Calculated properties

crystal & symmetry & functional & result & measured \\
\hline
MnFeF$_{5}$ & Pmma & r2SCAN+U & density 3.67 g/cm³ & - \\
Cr2SnSe5 & C2 & r2SCAN+rVV10 & density 5.76 g/cm³; energy above competing phases 10 meV/atom; cohesive energy 3.74 eV/atom & - \\
HfMoSb & I4/mmm & r²SCAN & density 10.39 g/cm³; cohesive energy 5.22 eV/atom; states at Fermi level 0.17 per eV per atom & - \\
Mg$_{5}$Sn(CN$_{2}$)$_{6}$ & P-3m1 & r²SCAN & density 2.87 g/cm³; cohesive energy 5.34 eV/atom & - \\
MnZr$_{3}$N$_{5}$ & P2/m & r2SCAN+rVV10 & density 5.52 g/cm³; energy above competing phases 57 meV/atom; cohesive energy 6.59 eV/atom & - \\
TaNb$_{2}$Te$_{5}$ & C2/m & r2SCAN+rVV10 & density 7.81 g/cm³; energy above competing phases 7 meV/atom; cohesive energy 4.80 eV/atom; states at Fermi level 0.36 per eV per atom & - \\
CaMg$_{3}$Nb$_{5}$ & C2/m & r²SCAN & density 4.88 g/cm³; energy above competing phases 75 meV/atom; cohesive energy 4.34 eV/atom; states at Fermi level 0.97 per eV per atom & - \\
AsSe & C2/m & r2SCAN+rVV10 & density 4.78 g/cm³; cohesive energy 2.96 eV/atom & AsSe (monoclinic, P21/c): density = 4.811 g/cm³ \\
Ta$_{3}$Te$_{5}$ & P2$_{1}$/m & r2SCAN+rVV10 & density 8.46 g/cm³; energy above competing phases 52 meV/atom; cohesive energy 5.06 eV/atom; states at Fermi level 0.38 per eV per atom & - \\
Sc$_{2}$SnO$_{4}$ & Immm & r2SCAN+rVV10 & density 4.80 g/cm³; energy above competing phases 181 meV/atom; cohesive energy 6.36 eV/atom & - \\
WMn$_{2}$B$_{4}$ & Immm & r²SCAN & density 9.36 g/cm³; cohesive energy 5.97 eV/atom; states at Fermi level 0.297 per eV per atom & - \\
MnTiTe2 & Pmna & r2SCAN+rVV10 & density 5.82 g/cm³; energy above competing phases 83 meV/atom; cohesive energy 3.96 eV/atom; states at Fermi level 0.39 per eV per atom & - \\
Rb3Fe2GaO6 & P21 & r²SCAN & density 4.46 g/cm³; energy above competing phases 7 meV/atom; cohesive energy 4.48 eV/atom & - \\
Lu$_{3}$Fe$_{2}$Si$_{2}$As & Cmcm & r²SCAN & density 8.98 g/cm³; energy above competing phases 83 meV/atom; cohesive energy 5.09 eV/atom; states at Fermi level 0.31 per eV per atom & - \\
Sr$_{2}$CoTeSe$_{5}$ & Pnma & r²SCAN & density 5.15 g/cm³; energy above competing phases 82 meV/atom; cohesive energy 3.67 eV/atom & - \\
Zn$_{2}$TiTe$_{4}$ & P2$_{1}$/m & r2SCAN+rVV10 & density 5.89 g/cm³; energy above competing phases 60 meV/atom; cohesive energy 3.22 eV/atom; states at Fermi level 0.14 per eV per atom & - \\